{"formula": "MFM capacitor at V = 0 (film: Pca21 Hf₀.₅Zr₀.₅O₂ (001), both electrodes: Mo (110))", "case": "8 cation planes thick, ordered alloy, bcc Mo strained to fit the film, abrupt single-domain model, polarization counted from cubic fluorite, polarized from bottom to top, with one added H atom between cation planes 3 and 4 from the bottom, one per 79 Å², neutral cell", "xc": "PBEsol on r²SCAN+rVV10 geometries", "remark": "not checked against measurements", "added-H formation energy with H₂ at 0 K as reference, no corrections [eV]": 1.02}
{"formula": "TiN/Al₀.₆₇Sc₀.₃₃N/TiN stack in short circuit ((0001)-oriented wurtzite film, Ti-terminated (111) electrodes)", "case": "8 cation planes thick, ordered alloy with zigzag chains of the rarer cation, rock-salt TiN strained to fit the film, abrupt single-domain model, polarized from bottom to top, with one added H atom in the layer of cation plane 4 from the bottom, one per 55 Å², neutral cell", "xc": "RPBE on r²SCAN+rVV10 geometries", "remark": "not checked against measurements; the electrode is strained by up to 5.6%", "added-H formation energy with H₂ at 0 K as reference, no corrections [eV]": 1.39}